| formula | method | remark | rate per path of hopping along the step's foot (25 °C) [s⁻¹] | rate per path of hopping along the step's foot (100 °C) [s⁻¹] | rate per path of hopping along the step's foot (250 °C) [s⁻¹] | rate per path of hopping along the step's foot (400 °C) [s⁻¹] |
|---|---|---|---|---|---|---|
| single Sb adatom at a triangular-microfacet step edge (B step) on the (111) face of Pt | transition-state theory on RPBE with PBEsol's prefactor | the same calculation in r2SCAN+rVV10 missed its lab check on barriers; the program warned about an electronic state | 10000 | 450000 | 3.3e+07 | 3.6e+08 |